Computed values

Within LDA, cubic TlY3 (Pm-3m) (+0.75% biaxial strain in the (111) plane) is found to have a lowest optical phonon at the zone centre (negative if imaginary) of 84.35 cm⁻¹.
Zr2PtRu3Si4 (P-4m2) was studied in PBEsol, where its lowest optical phonon at the zone centre (negative if imaginary) equals -100.6 cm⁻¹.
Within SevenNet-0 (machine-learned potential), Sn2LaTaO6 (R-3) is found to have a lowest optical phonon at the zone centre (negative if imaginary) of -53.85 cm⁻¹.
MgIrF6 (R-3) was studied in SevenNet-0 (machine-learned potential), where its lowest optical phonon at the zone centre (negative if imaginary) equals 99.20 cm⁻¹.
Within MACE-MPA-0+D3(BJ) (machine-learned potential), tetragonal BaAs2Nb2O9 (I4/mmm) is found to have a lowest optical phonon at the zone centre (negative if imaginary) of -268.6 cm⁻¹.
rhombohedral Mn3CdSe2Te2 (R3m) was studied in MACE-MPA-0 (machine-learned potential) (remark: not the ground state), where its lowest optical phonon at the zone centre (negative if imaginary) equals 28.82 cm⁻¹.
rhombohedral ZnRh2Ba2 (R-3m) was studied in PET-OMat-S (machine-learned potential), where its lowest optical phonon at the zone centre (negative if imaginary) equals 24.65 cm⁻¹.
Within r2SCAN+D3(BJ), monoclinic C6H8N2O2 (P21/c) is found to have a lowest optical phonon at the zone centre (negative if imaginary) of 48.69 cm⁻¹.